HfO₂ (amorphous, 6.7 surface F per nm²), reaction MoCl5 → MoCl4* + Cl* at a full inhibitor layer of butanethiol (bound by BuSH + F* → C4H9S* + HF; 4.2 per nm²), less one molecule per cell,, simulation cell cross-section 1.19 nm² by optB88-vdW//r²SCAN+rVV10 (remark: not checked against measurements; in the adsorbed product the ligand only bridges to the surface; one patch of a glass that a learned potential made; the slab has a lower form) → ΔE, separated reactants → adsorbed products -0.54 eV
methylated amorphous SiO2 (a model of SiOCH), with 2.8 Si-CH3 and 1.4 OH per nm², carrying the product of O-H* + MoCp2H2 → O-MoH2(C5H5)* + CpH, reaction MoH2(C5H5)* + H2 → MoH3* + CpH, simulation cell cross-section 1.45 nm² by r²SCAN+rVV10 (remark: not checked against measurements; one patch of a glass that a learned potential made; the slab may have a lower form) → ΔE_rxn (separated reactants → separated products) 2.92 eV
clean (0001) facet of Ru, reaction [C4H10O3Si]H* + HfCp(NMe2)3 → [C4H10O3Si]Hf(C5H5)(NMe2)2* + HNMe2 (HfCp(NMe2)3 = (cyclopentadienyl)tris(dimethylamido)hafnium) at a full inhibitor layer of butyltrihydroxysilane (bound by Si(nBu)(OH)3 → SiC4H11O3* + ½ H2; 5.1 per nm²), less one molecule per cell,, simulation cell cross-section 1.57 nm² by optB88-vdW//r²SCAN+rVV10 (remark: not checked against measurements; a product has no bond to the surface, and might desorb; the reference layer relaxed to a lower form) → ΔE, separated reactants → adsorbed products -0.23 eV
bare cubic-phase TaN(100) with a distortion, reaction Hf(NMe2)4 → C8H23HfN4* + H* (by C-H scission, on the surface's metal atoms; Hf(NMe2)4 = tetrakis(dimethylamido)hafnium) at a full inhibitor layer of aniline (bound by aniline → C6H6N* + ½ H2; 3.9 per nm²), simulation cell cross-section 1.54 nm² by optB88-vdW//r²SCAN+rVV10 (remark: not checked against measurements; a product has no bond to the surface, and might desorb; its electronic state is in doubt; the ideal slab's distortion is peculiar to this cell) → ΔE, separated reactants → adsorbed products -0.44 eV
clean (110) facet of W, reaction Mo(PhEt)2 → C16H19Mo* + H* (by C-H scission; Mo(PhEt)2 = bis(ethylbenzene)molybdenum) at a full inhibitor layer of butanethiol (bound by BuSH → C4H9S* + ½ H2; 6.1 per nm²), less one molecule per cell,, simulation cell cross-section 1.48 nm² by rev-vdW-DF2//r²SCAN+rVV10 (remark: not checked against measurements; a structure isn't fully relaxed; the reference layer relaxed to a lower form) → ΔE, separated reactants → adsorbed products 1.09 eV
clean (0001) facet of Co, reaction CoCp(CO)2 → Co(CO)2* + C5H5* (CoCp(CO)2 = dicarbonyl(cyclopentadienyl)cobalt) at a full inhibitor layer of aniline (bound by aniline → C6H6N* + ½ H2; 2.0 per nm²), less one molecule per cell,, simulation cell cross-section 1.47 nm² by optB88-vdW//r²SCAN+rVV10 (remark: not checked against measurements; other bonds change too) → ΔE, separated reactants → adsorbed products -1.74 eV
clean (100) facet of Cu, reaction Ru(tmm)(CO)3 → Ru(tmm)(CO)2* + CO* (Ru(tmm)(CO)3 = tricarbonyl(trimethylenemethane)ruthenium) at a full inhibitor layer of aniline (bound by aniline → C6H6N* + ½ H2; 3.9 per nm²), less one molecule per cell,, simulation cell cross-section 1.01 nm² by rev-vdW-DF2//r²SCAN+rVV10 (remark: not checked against measurements; the inhibitors move aside, over an unknown barrier) → ΔE, separated reactants → adsorbed products 0.20 eV
clean (110) surface of NiAl, reaction [C6H6N]* + MoO2Cl2 → Cl* + [C6H6N]MoO2Cl at a full inhibitor layer of aniline (bound by aniline → C6H6N* + ½ H2; 4.3 per nm²), simulation cell cross-section 0.92 nm² by rev-vdW-DF2//r²SCAN+rVV10 (remark: not checked against measurements) → ΔE, separated reactants → adsorbed products -1.14 eV, ΔE_rxn (separated reactants → separated products) -0.05 eV